compound; space group; system; functional; oxygen-17 hyperfine interaction tensor eigenvalue closest to zero [MHz]; principal component of A(¹⁷O) with the second-largest magnitude [MHz]; ¹⁷O principal hyperfine coupling constant (largest in magnitude) [MHz]; core spin-polarisation contribution to A_iso(¹⁷O) [MHz]
alpha-quartz SiO2; P3221; Ge on Si's site next to N on O's site, charge 0, spin 1/2, about C1 symmetry, nucleus: O with 1 Si at 1.61 Å and 1 Ge at 1.73 Å, 2.84 Å from the atom with the most spin; DFT-HSE06; -5.09; -5.18; -15.2; 2.34